First-principles data

HSE06@PBE run on Mo₄S₅Se₃ (P3m1, No. 156) finished: theoretical widest gap near the Fermi level = 1.011 eV, theoretical gap between filled and empty levels = 1.011 eV
r²SCAN run on SiGeN₂O (P2₁, No. 4), As(O) defect, 16.7% As finished: theoretical widest gap near the Fermi level = 1.946 eV, theoretical gap between filled and empty levels = 1.425 eV
HSE06@PBE run on α-Bi₂SeO₅ finished: theoretical widest gap near the Fermi level = 3.942 eV, theoretical gap between filled and empty levels = 3.942 eV
GGA-PBEsol run on cubic BaSnO₃ (Pm3̄m, No. 221), Sb(Sn) defect, 1 in 7 finished: theoretical widest gap near the Fermi level = 0.220 eV, theoretical gap between filled and empty levels = 0.000 eV [experiment: undoped BaSnO3 (perovskite, Pm-3m): band gap = 3.1 eV]
GGA-PBE run on SiGe (P3m1) finished: theoretical widest gap near the Fermi level = 0.633 eV, theoretical gap between filled and empty levels = 0.633 eV [experiment: Si0.5Ge0.5 (alloy, amorphous): optical gap = 1.43 eV (film, hydrogenated a-Si,Ge:H, about 50 at.% Ge, magnetron sputtered, Tauc plot)]
GGA-PBE run on B1 CaSe finished: theoretical widest gap near the Fermi level = 2.169 eV, theoretical gap between filled and empty levels = 2.169 eV [experiment: band gap = 3.85 eV (NaCl type, single crystal, 2 K, indirect, X conduction band to Gamma valence band)]
r²SCAN+rVV10 run on HfTiGe2Te8 (Cm), neutral Te vacancy (site 1 of 8), 36-atom cell finished: theoretical widest gap near the Fermi level = 0.509 eV, theoretical gap between filled and empty levels = 0.509 eV
GGA-PBEsol run on gallium aluminum phosphide (GaAl₃P₄) (Pmn2₁, No. 31), Sn(Al) defect (site 1 of 3), 16.7% Sn finished: theoretical widest gap near the Fermi level = 1.036 eV, theoretical gap between filled and empty levels = 0.000 eV